Calculated properties

Within DFT-LDA, lutetium and niobium co-doped ZrO2, monoclinic P21/c polymorph, 12.5% and 12.5% of cation sites respectively (no applied stress, one SQS realization with cell contents Zr24Lu4Nb4O64) (remark: not checked against measurements) is found to have an energy relative to the polar Pca21 phase of -30.0 meV per formula unit.
Within DFT (PBEsol), antipolar orthorhombic (Pbca) Hf0.5Zr0.5O2 with Sc on 12.5% of the cation sites and compensating vacancies on 3.12% of the O sites (stress-free, one quasi-random Hf14Zr14Sc4O62 cell) (remark: not checked against measurements) is found to have an energy relative to the polar Pca21 phase of -3.3 meV per formula unit.